Computed values

compound  symmetry  system  theory  remark  result
the reaction MoCp2Cl2* + Si(CH3)3* → MoCp2Cl* + SiCl(CH3)3* on Mo(110)  -  -  RPBE//rev-vdW-DF2  this method puts whole depositions too far uphill  ΔE of reaction with adsorbates at infinite separation -1.52 eV
adlayer of Me-amd on Si-terminated MnP-type RhSi(011) (axes b < a < c)  -  1.58 nm² cell, Me-amd: N,N'-dimethylacetamidinate  optB88-vdW//rev-vdW-DF2  not checked against measurements  integral formation energy per adsorbate at 0.6 nm⁻² coverage, vs. CH4(g), NH3(g) and H2(g) 2.45 eV; integral formation energy per adsorbate at 1.3 nm⁻² coverage, vs. CH4(g), NH3(g) and H2(g) 2.50 eV; integral formation energy per adsorbate at 1.9 nm⁻² coverage, vs. CH4(g), NH3(g) and H2(g) 2.55 eV; integral formation energy per adsorbate at 2.5 nm⁻² coverage, vs. CH4(g), NH3(g) and H2(g) 2.64 eV; integral formation energy per adsorbate at 3.2 nm⁻² coverage, vs. CH4(g), NH3(g) and H2(g) 2.74 eV; integral formation energy per adsorbate at 3.8 nm⁻² coverage, vs. CH4(g), NH3(g) and H2(g) 3.00 eV
the reaction PF3* → PF2* + F* on Co/Si-terminated CoSi(100)  -  -  harmonic transition-state theory on r²SCAN+rVV10//rev-vdW-DF2  the same calculation in rev-vdW-DF2 missed its lab check on barriers; the slab's lower magnetic state isn't used  log10(kf/s⁻¹) at 200 °C 3.3; log10(kf/s⁻¹) at 300 °C 4.9; log10(kf/s⁻¹) at 400 °C 6.1; lg(k_rev/s⁻¹) at 300 °C, site-normalised, unit coverages 7.4; log10 γ at 300 °C, γ = reaction probability per gas-surface collision 0.0
gas-phase dissociation SiMe2(NMe2) → SiMe2 + NMe2  -  -  r²SCAN-D4//ωB97X-D3(BJ)  not checked against measurements  0 K bond dissociation energy 2.98 eV
α-cristobalite SiO2(101) slab bearing 4.9 single silanols (≡Si-OH) per square nanometer of surface  -  band of the O-H stretch of OH bonded to Si (2 modes per cell) at the reacting site before the step O-H* + Ru(EtCp)(dmpd) → O-Ru(EtCp)* + Hdmpd (dmpd = 2,4-dimethylpentadienyl), 1.6 nm² cell  r²SCAN+rVV10  such values missed their lab check in r2SCAN+rVV10  mean harmonic wavenumber weighted by IR intensity 3773 1/cm; 0→1 transition wavenumber (Morse oscillator estimate) 3582 1/cm; harmonic band position after H → D exchange 2747 1/cm
Al3Li  Pm-3m  randomly placed Al vacancies, 5.8 per 100 lattice sites, or 8% of the Al sites  GGA-PBEsol  -  root mean square deviation (RMSD) of atomic positions from the lattice sites 0.07 Å; largest principal strain against the perfect crystal at equal volume (in any cell, uncertain by up to 2 points) 0.4 %
a-InGaZnO (In:Ga:Zn = 2:3:1) with one O atom replaced by N  -  at an O site originally bonded to Ga at 1.95 Å, Ga at 2.12 Å, In at 2.13 Å, In at 2.30 Å, Fermi level at the conduction band minimum, against ½N2 and ½O2  HISS  a learned potential made the glass; not checked against measurements, and a related check on crystals missed; a single hole may be bound too weakly; one site in one model  E_f (q = 0) 4.78 eV
ZnF2(110) surface  -  ligand transfer F* + Al(CH3)3 → CH3* + AlF(CH3)2, which hands CH3 to a top Zn atom (originally bonded to 5 F), 1.65 nm² cell  r²SCAN+rVV10  -  change in zero-point energy on adsorption, before reaction 0.02 eV; zero-point vibrational energy correction to the overall reaction energy, separated reactants to separated products 0.00 eV
bare (111) face of Cu  -  one impact of a neutral 50 eV Ar atom, incident along the normal, aimed at a point 0.1 Å from the highest Cu atom, on a line that passes 0.10 Å from Cu at the top and 1.36 Å from Cu 2.1 Å below the top, slab at 0 K  r²SCAN molecular dynamics  one trajectory, not a mean  depth of the lowest point of the Ar trajectory below the topmost target atom (negative above it) -1.05 Å; minimum projectile–Cu separation during the impact 1.23 Å; highest single-atom copper recoil energy in the target 40.36 eV
ZnO with 16.7% cation-site Cd doping in the layered-hexagonal (h-BN-type) phase, layers held planar  -  stress-free, one quasi-random Zn40Cd8O48 cell  HSE06 on r²SCAN+rVV10 geometries  not checked against measurements  total energy relative to the wurtzite structure 127.4 meV per formula unit
amorphous InGaZnO4 of low density (4.75 g/cm³)  -  O atom (bonded to 1 In and 2 Zn; 3.35 Å from the defect) at interstitial H (charge +1; as a hydroxyl; nearest metals Ga at 2.4 Å, Zn at 2.5 Å, Zn at 2.7 Å, Zn at 2.7 Å and Zn at 3.2 Å)  r²SCAN  such values missed their lab check; a learned potential made the glass  C_Q(¹⁷O) 4.71 MHz; asymmetry parameter η of the electric field gradient tensor 0.38
the reaction Al(CH3)2F* → Al(CH3)F* + CH3* on Rh(111)  -  -  harmonic transition-state theory on optB88-vdW//rev-vdW-DF2  the same calculation in rev-vdW-DF2 missed its lab check on barriers  log10(kf/s⁻¹) at 200 °C 12.0; log10(kf/s⁻¹) at 300 °C 12.1; log10(kf/s⁻¹) at 400 °C 12.1; lg(k_rev/s⁻¹) at 300 °C, site-normalised, unit coverages 11.0; log10 γ at 300 °C, γ = reaction probability per gas-surface collision 0.0
amorphous Si3N4 film surface with NH2 and NH site densities of 4.3 and 4.3 nm⁻², respectively  -  MoCl5 adsorbed on a full inhibitor layer of trichloro(propyl)silane (bound by Si(nPr)Cl3 + H* → SiC3H7Cl2* + HCl; 2.6 per nm²), 1.16 nm² cell  r²SCAN+rVV10  not checked against measurements; one patch of a glass that a learned potential made; the slab has a lower form  energy change on adsorption of the intact molecule (negative if bound) -0.76 eV
β-Ga2O3  C2/m  Mg on Ga's site next to interstitial H, charge 0, on the Ga site with 6 O at 1.94 to 2.07 Å  r²SCAN  -  net Bader charge of one gallium atom located 4.1 Å from the centre of the defect 2.00 e
gas-phase reaction VO(OtBu)3 → VO(OH)(OtBu)2 + Me2C=CH2  -  -  ωB97M(2)//PBE0-D3(BJ)  not checked against measurements  reaction enthalpy change, ΔH_rxn (298 K) 85.1 kJ/mol
Gd- and F-doped o-Hf0.5Zr0.5O2 (Pca2₁), Gd on 6.25% of cation sites and F on 3.12% of anion sites  -  stress-free, one quasi-random Hf15Zr15Gd2O62F2 cell, single domain, axis 1 the long one and 3 along the polarization as counted from fluorite  GGA-PBEsol  not checked against measurements  elastic constant C11 361 GPa; elastic constant C22 373 GPa; elastic constant C33 364 GPa; elastic constant C23 127 GPa; elastic constant C13 113 GPa; elastic constant C12 145 GPa
SnCl2 + H⁻ channel of DEA to gaseous SnHCl2  -  -  CCSD(T)//ωB97X-D3(BJ)  not checked against measurements  thermochemical onset at 0 K 0.28 eV
Mo(NtBu)2(NMe2)2 adsorbed on bare RuO2(110)  -  coverage 0.85 per nm², reacted: split into MoC10H24N3 (on O and Ru) and C2H6N (on Ru), 1 Mo-N bond opened  rev-vdW-DF2  the same calculation in r2SCAN+rVV10 missed its lab check; other products may be lower  energy change on reactive adsorption of the gas-phase molecule (negative if exothermic) -3.33 eV
gas-phase ligand-exchange reaction HfI4 + Al(CH3)3 → Hf(CH3)I3 + Al(CH3)2I  -  -  transition-state theory with Eckart tunneling on ωB97M-V//ωB97X-D3(BJ)  not checked against measurements; a lower saddle may exist; one step's saddle wasn't found in DFT; overstated, as the saddle lies below the reactants  log10 of the high-pressure-limit rate constant (cm³ molecule⁻¹ s⁻¹) at 100 °C -14.9; log10 of the high-pressure-limit rate constant (cm³ molecule⁻¹ s⁻¹) at 200 °C -14.8; log10 of the high-pressure-limit rate constant (cm³ molecule⁻¹ s⁻¹) at 300 °C -14.7; log10 of the high-pressure-limit rate constant (cm³ molecule⁻¹ s⁻¹) at 400 °C -14.5
the gas-phase dissociation OsS2 → OsS + S  -  -  r²SCAN-D4//ωB97X-D3(BJ)  not checked against measurements  0 K bond dissociation energy 5.47 eV
the aqueous conversion of [Mg(C3H2O4)(H2O)4] (octahedral, singlet, ligand bound by 2 carboxyl O) to [Mg(C3H2O4)(H2O)5] (octahedral, singlet, ligand bound by 1 carboxyl O)  -  balanced by liquid water; ligand, in any protonation state: malonate  r²SCAN-D4/SMD//B3LYP-D4 with no outer waters  not checked against measurements  standard Gibbs free energy change at 25 °C 16.2 kJ/mol
polar orthorhombic (Pca21) HfO2  -  (011) film at +1% biaxial strain, single domain, axis 1 the long one and 3 along the polarization as counted from fluorite  r²SCAN  not checked against measurements  effective piezoelectric coefficient d33,f of a clamped film along the film normal -1.96 pm/V
wurtzite AlN containing 4.17 at.% boron relative to total cations  -  (0001) film at +3% biaxial strain, one quasi-random Al46B2N48 cell  DFT-LDA  not checked against measurements  longitudinal bulk acoustic wave velocity along the c axis, open circuit 10.32 km s⁻¹
reaction Ni(CH2CHCH2)(Cp)* → Ni(cyclo[CCHCHCHCH])(CH2CHCH2)* + H* on Si-terminated NiSi2(111) precovered with 5.2 I per nm²  -  1.15 nm² cell  harmonic transition-state theory on optB88-vdW//rev-vdW-DF2  the same calculation in rev-vdW-DF2 missed its lab check on clean surfaces' barriers; the surface itself rearranges; DFT didn't follow the whole path; may be too fast, as any rise to the separated fragments isn't counted  log10(kf/s⁻¹) at 200 °C -9.8; log10(kf/s⁻¹) at 300 °C -6.0; log10(kf/s⁻¹) at 400 °C -3.3; log10 of the reactive sticking coefficient at 300 °C, neglecting site blocking by the layer -14.6